Calculated properties

* aqueous half-reaction [Cr(OH)(H2O)5]²⁺ + H⁺ + e⁻ ⇌ [Cr(H2O)6]²⁺: LC-ωPBE-D3(BJ)/SMD//B3LYP-D4 with no outer waters (remark: the same calculation in ωB97M-V/SMD missed its lab check; the method's mean absolute error on like measurements is 0.44 V) standard reduction potential vs SHE 0.28 V
* α-AlF3(01-12) with a single AlF3 ad-unit, reaction Al* + 3 F* + 2 CH4(g) → AlF(CH3)2(g) + 2 HF(g) at the added Al atom (originally bonded to 5 F), in-plane supercell area: 1.92 nm2: HSE06-D3(BJ)//r2SCAN+rVV10 (remark: r2SCAN+rVV10 missed its lab check on which materials etch) overall reaction energy per atom removed 6.73 eV
* intermediate in the aqueous oxidation of the Ge-Si bond of Ge(OSiH3)2(SiH3)-SiH3 (a cluster model of SiGe under its native oxide) by H2O2, 3 further explicit waters, etchant at 1 mol/L, multistep oxidation; at this point: with the bond broken and nothing in its place: B3LYP-D4/C-PCM Ge-Si distance (bond to the leaving group) 5.553 Å
* aqueous-phase Si–O bond scission by HF + H3O⁺ in the SiO2 model cluster Si(OSiH3)2F-OSiH3, explicit solvation by 3 extra waters, 1 molar etchant in preassociated form, associative channel: r2SCAN-D4/SMD//B3LYP-D4 (remark: this method missed its lab check; in ωB97M-V/SMD it lies below a neighboring minimum, so is no barrier from that side) Gibbs energy of the third transition state relative to the separated reactants (Si-O breaks, 25 °C) 52.1 kJ/mol
* non-crystalline SiO2 with 4.1 surface OH groups per square nanometer, MoO2Cl2 adsorbed on a full inhibitor layer of (3-aminopropyl)triethoxysilane (bound by APTES + H* → SiC7H18NO2* + C2H6O; 1.4 per nm²), less one molecule per cell,, 1.45 nm² periodic slab model: r2SCAN+rVV10 (remark: not checked against measurements; one patch of a glass that a learned potential made; the slab has a lower form) molecular adsorption energy (negative if bound) -1.23 eV
* Y/Ta co-substituted Pca2₁ ZrO2 (Y on 3.12% of cation sites, Ta on 3.12% of cation sites), zero stress, one Zr30YTaO64 SQS supercell, coherent switching path through the t-phase: DFT (PBEsol) (remark: not checked against measurements) switching barrier 38.7 meV per formula unit, energy of the reversed state relative to the start, with the dopants left in place -1.6 meV per formula unit, spontaneous polarization (half the charge switched along c) 54.0 μC/cm²
* gaseous AlCl2(OSiMe3), name: dichloro(trimethylsiloxo)aluminium: ωB97M-V//ωB97X-D3(BJ) (remark: not checked against measurements) vertical ionization energy 10.42 eV, adiabatic ionization energy 9.35 eV, adiabatic electron affinity 0.92 eV, anion vertical detachment energy 2.34 eV
* amorphous InGaZnO4, O atom (bonded to 1 In, 2 Ga and 1 Zn; 3.18 Å from the defect) at an O vacancy holding one H (charge -1; as H on metal; the missing O was bonded to 2 In and 1 Zn; nearest metals In at 2.0 Å, In at 2.1 Å, Zn at 2.4 Å, Ga at 2.8 Å and Ga at 2.9 Å): DFT (r2SCAN) (remark: such values missed their lab check; a learned potential made the glass; metals trap two of the electrons, and in HSE06 such forms are almost never as stable as charge +1) quadrupole coupling C_Q of ¹⁷O -2.78 MHz, field-gradient asymmetry η 0.70
* GaN (gallium nitride), Re_Ga, total magnetization (μB): 2 for q = +2, 1 for q = +1: DD-r2SCAN (remark: such barriers missed their lab check, and real ones can be far lower) Marcus capture barrier (electron capture at charge +2) 0.28 eV, classical capture barrier from the configuration-coordinate curves (hole capture at charge +1) 1.35 eV, Marcus capture barrier (hole capture at charge +1) 1.28 eV
* bare (-111) surface of monoclinic ZrO2, Cl atom (in Cl2Hf; bonded to Hf) of the adsorbed product of the step HfCl3* → HfCl2* + Cl* (earlier: HfCl4 dissociates at its bond to Cl), areal coverage of 0.75 per square nanometer: r2SCAN ΔSCF on r2SCAN+rVV10 geometries (remark: not checked against measurements; the product may have lower forms) core-level Cl 2p3/2 binding-energy shift (relative to Cl bonded to Hf in gaseous HfCl4) -2.13 eV, initial-state part of the Cl 2p3/2 shift (relative to Cl bonded to Hf in gaseous HfCl4) -1.09 eV, final-state (screening) part of the Cl 2p3/2 shift (relative to Cl bonded to Hf in gaseous HfCl4) -1.04 eV
* gaseous SnFI, name: fluoroiodotin: r2SCAN-D4//ωB97X-D3(BJ) (remark: not checked against measurements; probably a little low, as the bonds to iodine come out too short) vertical electron affinity 1.37 eV, anion vertical detachment energy 1.65 eV
* SiH2(NEt2)2 adsorbed on bare Mo(110), coverage 0.65 × 10¹⁴ cm⁻², molecular state: vdW-DF2 (remark: the same calculation in r2SCAN+rVV10 missed its lab check; at best metastable, as a reacted form is lower in r2SCAN+rVV10) adsorption energy (negative if bound) -1.90 eV
* β-Si3N4 (space group P63/m), As on N's site, on the N site with 3 Si neighbours at a mean 1.73 Å, net spin 0 μB at charge +2 and 1 μB at charge +1: r2SCAN + one-dimensional multiphonon theory with HSE06 coupling (remark: one charge is never the lowest (negative U); from an extrapolated curve; other routes probably dominate; depends on where the coupling is taken; such values missed their lab check badly, and real capture can be far faster) direct multiphonon capture cross-section at 300 K (electron capture at charge +2) 6.9e-21 cm²
* fcc Cu(111) / Pnma Ru2Si(010) junction, stacking from bottom to top, 20:3 coincidence cell, strain ≤ 1.8%, close-packed rows rotated by 2° from one crystal to the next: DFT (PBEsol) (remark: the same calculation in r2SCAN missed its lab check; an idealized interface) work of adhesion (between the lower Cu and the upper Ru2Si) 3.10 J/m²
* oxygen vacancy near the a-HfO2/a-InGaZnO4 interface, 6.3 Å into the amorphous InGaZnO4 from interface 1, total charge +2, reaction: H in the O vacancy + H on a nearby anion → the vacancy + H2: DFT (r2SCAN) (remark: one path at one site in one model; the end was held apart, and is no minimum; the H2 is bound to the site; a doubtful saddle; no saddle lies above both ends; not checked against measurements) reverse barrier 0.00 eV
* decomposition of surface-bound CH2CHC(O)CHC to surface-bound CHCHC(O)CHC and hydrogen adatom on Ru(0001): RPBE//rev-vdW-DF2 activation barrier from the adsorbed reactant 0.53 eV